Calculated properties

compound; symmetry; system; method; remark; result
CuO2; I41/amd; -; r²SCAN+D3(BJ); -; "N(E) within ~0.2 eV of EF 0.742 states/eV per atom; ΔE relative to Cmcm -10.72 meV per atom"
Bi₂RuFeO₆; Cm, monoclinic; -; BLYP; -; "N(E) within ~0.2 eV of EF 0.536 states/eV per atom; spin polarization near EF -63.86 %; max. atomic spin moment ms 3.529 μ_B"
CdAg3; Pm-3m; -; GGA-PBEsol; -; "N(E) within ~0.2 eV of EF 0.266 states/eV per atom; average Fermi velocity 12.79 10⁵ m/s"
LaZnAl2Ga; I4mm; on the lattice of LaZnAl2Si; optB86b-vdW; doubtful; N(E) within ~0.2 eV of EF 0.307 states/eV per atom
beta-Pu₂O₃; -; -; r²SCAN+SOC; doubtful; N(E) within ~0.2 eV of EF 0.865 states/eV per atom
Ba₂Pt₂Pd₂Sb₃; I-4m2, tetragonal; -; MS2; -; N(E) within ~0.2 eV of EF 0.435 states/eV per atom
HfNi₂Si₂; I4/mmm, tetragonal; -1.5% uniaxial strain along [100]; LAK; -; N(E) within ~0.2 eV of EF 0.514 states/eV per atom
TiMoSe4; Cmm2; -; HSE; -; N(E) within ~0.2 eV of EF 0.279 states/eV per atom
SnSiTe3; P-31m; -0.75% biaxial strain in the (0001) plane; rev-vdW-DF2; -; "N(E) within ~0.2 eV of EF 0.402 states/eV per atom; strain energy 0.756 meV per atom; average in-plane normal stress (+ tensile, − compressive) -0.501 GPa"
FePd₃Au; Cmcm, orthorhombic; -; HISS; -; "N(E) within ~0.2 eV of EF 0.233 states/eV per atom; spin polarization near EF -6.90 %; max. atomic spin moment ms 3.712 μ_B"
V₆CrGe; Pm-3, cubic; +1.2% uniaxial strain along [001]; MS1; -; N(E) within ~0.2 eV of EF 0.809 states/eV per atom
hexagonal MoP; -; -1% biaxial strain in the (11-20) plane; r²SCAN; -; "N(E) within ~0.2 eV of EF 0.378 states/eV per atom; average Fermi velocity 6.320 10⁵ m/s; strain energy 4.440 meV per atom; average in-plane normal stress (+ tensile, − compressive) -4.960 GPa"